DFT results

Q: What does DFT-r2SCAN give for an In atom (neighbours O at 2.05, 2.11, 2.12, 2.20 and 2.33 Å; nearest metal Zn at 3.03 Å; 2.74 Å from the defect) at interstitial H (charge +1; as a hydroxyl; nearest metals In at 2.6 Å, In at 2.6 Å, In at 2.7 Å, Zn at 2.8 Å and Zn at 2.9 Å) in a-In-Zn-O (cation ratio In:Zn = 2:1) (remark: such values missed their lab check, which had only other elements; a learned potential made the glass)?
A: The quadrupole coupling constant C_Q of ¹¹⁵In is 284 MHz and the electric field gradient asymmetry parameter is 0.71.